Calculated properties

With HSE12+SOC, we obtain for Ba2Bi2OSr2 (No. 139) (remark: doubtful: the cell and its end members may not have kept one structure) an energy of mixing from Ba4Bi2O and Sr4Bi2O in the I4/mmm structure of 84.78 meV/atom.